Crystal & Case & Functional & Remark & net charge on the attacked Zn by Bader partitioning [e] & QTAIM charge of the leaving O atom [e] & Bader charge on the O atom of the molecule [e] & q$_{Bader}$(transferred H) [e] \\
\hline
amorphous ZnSnO3 & reaction Zn-O + H2O → Zn-OH + H-O of one molecule with one Zn-O bond, at one 2.01 Å bond picked for a low transition state, with the attacked Zn bonded to 4 O, and the leaving O to 2 Sn and 1 Zn at angles of 98° and 132° to the bond, at the transition state & r²SCAN+rVV10 & a learned potential made the glass; other bonds change too & 1.35 & -1.27 & -1.31 & 0.60 \\